DFT results

Q: What does HSE06 give for yttrium- and germanium-doped Pca2_1 ZrO₂ with the two dopants on 6.25% and 3.12% of the cation sites respectively and 1.56% of the O sites vacant for charge compensation (cell and ions relaxed to zero stress, single Zr₂₉Y₂GeO₆₃ SQS cell, single-domain state, 1 along the long axis, 3 along P measured from the fluorite phase) (remark: not checked against measurements)?
A: The piezoelectric coefficient e31 is -1.15 C/m2, the piezoelectric coefficient e32 is -1.34 C/m2, the piezoelectric coefficient e15 is -0.05 C/m2 and the piezoelectric coefficient e24 is 0.70 C/m2.

Q: What does PBEsol give for the [010](302) symmetrical tilt boundary in rutile-type TiO₂ (remark: not checked against measurements; may depend on the cell's size; a lower structure may exist; the boundary is a wide layer)?
A: The work of separation (W_sep) is 1.36 J/m^2.

Task: estimate the r²SCAN+rVV10//rev-vdW-DF2 result for the SiH₂N(CH₃)₂_ads → SiHN(CH₃)₂_ads + H_ads step on the Ru/Si-terminated surface of CsCl-type RuSi(110) (remark: the same calculation in rev-vdW-DF2 missed its lab check).
Answer: energy barrier for the surface reaction from the adsorbed initial state 0.59 eV

Task: estimate the r2SCAN result for polar Pca2₁ Hf₀.₅Zr₀.₅O₂ with cation-site fractions of 6.25% Al and 6.25% Ta (cell and ions relaxed to zero stress, single Hf₁₄Zr₁₄Al₂Ta₂O₆₄ SQS cell, single-domain state, 1 along the long axis, 3 along P measured from the fluorite phase) (remark: not checked against measurements).
Answer: piezoelectric coefficient e33 -1.69 C/m2, piezoelectric coefficient e31 -2.86 C/m2, piezoelectric coefficient e32 -1.87 C/m2, piezoelectric coefficient e15 -0.52 C/m2 and piezoelectric coefficient e24 0.75 C/m2

Task: estimate the transition-state theory on ωB97M-V//r²SCAN+rVV10 result for the reaction [C4H9O3P]H* + HfCp(NMe2)3 → [C4H9O3P]Hf(C5H5)(NMe2)2* + HNMe2 (HfCp(NMe2)3 = (cyclopentadienyl)tris(dimethylamido)hafnium) at a full inhibitor layer of butylphosphonic acid (bound by BuPO3H2 + OH* → PC4H10O3* + H2O; 3.4 per nm²), less one molecule per cell, on a-SiO₂ (4.1 OH/nm²) (at a gas pressure of 10 Pa, in a 1.45 nm² simulation cell) (remark: not checked against measurements; an upper limit; one patch of a glass that a learned potential made; the slab has a lower form; with estimated vibrations).
Answer: log10 of the reactive sticking probability at 250 °C 0.0

Q: What does ωB97X-D3(BJ) give for gaseous WSCl2 (name: dichlorosulfidotungsten) (remark: a ground state's spin is unsure)?
A: The W Hirshfeld charge is 0.44 e, the S Hirshfeld charge is -0.15 e, the Hirshfeld atomic charge of each Cl is -0.14 e, the Hirshfeld atomic spin population of tungsten is 1.91, the Hirshfeld atomic spin population of sulfur is -0.10 and the unpaired spin population on each chlorine from Hirshfeld analysis is 0.10.

Q: What does r²SCAN+rVV10 with HSE06 band edges give for interstitial W in 2H-MoS2 (space group P63/mmc) (with the pure elements as reservoirs) (remark: a lower state may be missing; not checked against measurements)?
A: The formation energy ΔE_f with the Fermi level at the center of the bandgap is 4.96 eV and the defect charge state q (E_F at midgap) is 1 e.

Q: What does r2SCAN give for a Ga atom (neighbours O at 1.82, 1.84, 1.85 and 1.86 Å; nearest metal Zn at 2.72 Å) in amorphous InGaZnO4 of low density (5.53 g/cm³) (defect-free, quenched sample 2) (remark: not checked against measurements; a learned potential made the glass)?
A: The Ga 1s binding energy shift without final-state effects, relative to the Ga average in the defect-free film is 0.00 eV.